Computed values

crystal  system  functional  Bader charge of Cu (ground state) [e]  Bader charge of Cu (with the core hole, counting its charge) [e]  range of the initial-state Cu 2p3/2 shifts over the like atoms (highest less lowest) [eV]
clean (111) surface of copper  surface Cu atom (bonded to 9 Cu, and to C of the adsorbate; level with the adsorbate-free surface's top heavy atom; one of 3 alike) beside intact adsorbed CN, adsorbed at a surface density of 1.14 × 10¹⁴ per cm²  r2SCAN on r2SCAN+rVV10 geometries  0.14  0.62  0.14